DFT results

compound  case  functional  remark  result
amorphous InGaZnO4 cooled from the melt at 3 K/ps  O atom (bonded to 3 In and 1 Ga at 1.91 to 2.23 Å), pristine, quenched model 2  DFT-r2SCAN  such values missed their lab check; a learned potential made the glass  quadrupole coupling C_Q of ¹⁷O -2.40 MHz; field-gradient asymmetry η 0.52
amorphous-phase Ga2O3  O atom (bonded to 3 Ga at 1.84 to 2.02 Å), pristine, quenched model 3  DFT-r2SCAN  such values missed their lab check; a learned potential made the glass  quadrupole coupling C_Q of ¹⁷O 4.85 MHz; field-gradient asymmetry η 0.75
amorphous InGaZnO_x (In/Ga/Zn molar ratio 1/1/2)  O atom (bonded to 1 In, 1 Ga and 1 Zn; 3.30 Å from the defect) at an O vacancy holding one H (charge -1; as H on metal; the missing O was bonded to 1 In, 1 Ga and 2 Zn; nearest metals Zn at 2.1 Å, In at 2.3 Å, Zn at 2.3 Å, Ga at 2.5 Å and Ga at 3.4 Å)  DFT-r2SCAN  such values missed their lab check; a learned potential made the glass; metals trap two of the electrons, and in HSE06 such forms are almost never as stable as charge +1; includes a lasting rearrangement of the glass  quadrupole coupling C_Q of ¹⁷O -3.16 MHz; field-gradient asymmetry η 0.82
amorphous Ga-Zn-O with Ga:Zn = 1:2  O atom (bonded to 1 Ga and 2 Zn; 3.62 Å from the defect) at an O vacancy (charge +2; the missing O was bonded to 4 Zn; nearest metals Zn at 2.2 Å, Zn at 2.6 Å, Zn at 3.0 Å, Ga at 3.1 Å and Zn at 3.2 Å)  LAK on r²SCAN geometries  such values missed their lab check; a learned potential made the glass  quadrupole coupling C_Q of ¹⁷O 4.10 MHz
amorphous In-Zn-O with In:Zn = 5:1  O atom (bonded to 4 In; 3.84 Å from the defect) at an O vacancy (charge 0; the missing O was bonded to 4 In; nearest metals In at 2.1 Å, In at 2.2 Å, In at 2.6 Å, In at 2.7 Å and Zn at 3.3 Å)  DFT-r2SCAN  such values missed their lab check; a learned potential made the glass; the structure isn't a minimum in HSE06  quadrupole coupling C_Q of ¹⁷O -2.73 MHz; field-gradient asymmetry η 0.27
amorphous InGaZnO_x (In/Ga/Zn molar ratio 2/2/1)  O atom (bonded to 2 In and 2 Zn at 1.97 to 2.19 Å), pristine, quenched model 5  DFT-r2SCAN  such values missed their lab check; a learned potential made the glass  quadrupole coupling C_Q of ¹⁷O -3.02 MHz; field-gradient asymmetry η 0.71
amorphous InGaZnO_x (In/Ga/Zn molar ratio 1/3/2)  O atom (bonded to 2 Ga and 1 Zn; 2.67 Å from the defect) at interstitial H (charge -1; as H on metal; nearest metals Zn at 1.7 Å, Zn at 1.7 Å, Ga at 2.8 Å, Ga at 3.0 Å and Ga at 3.4 Å)  DFT-r2SCAN  such values missed their lab check; a learned potential made the glass; usually not the lowest form at this charge  quadrupole coupling C_Q of ¹⁷O 6.13 MHz; field-gradient asymmetry η 0.50